homogeneous gas reaction in which AlH(C2H5)2 and SiH4 swap ligands to yield AlH2(C2H5) and SiH3CH2CH3 | PBE0-D3(BJ)//ωB97X-D3(BJ) (remark: not checked against measurements) | enthalpy barrier at 298 K with respect to the free reactants on the singlet potential energy surface: 69.1 kJ mol⁻¹